Computed values

amorphous oxide with a metal composition of In:Ga:Zn = 5:1:6, O atom (bonded to 3 In and 1 Zn; 3.27 Å from the defect) at an O vacancy with one H 2.6 Å away (charge -1; as H on metal; the missing O was bonded to 2 In and 2 Zn; the metals nearest to the vacant site are In at 1.6 Å, In at 1.9 Å, Zn at 2.6 Å, Zn at 2.7 Å and Zn at 2.9 Å) by HSE06 on r²SCAN geometries (remark: such values missed their lab check; a learned potential made the glass; it may ionize in a larger cell; metals trap two of the electrons, and in HSE06 such forms are almost never as stable as charge +1) -> quadrupole coupling C_Q of ¹⁷O 3.17 MHz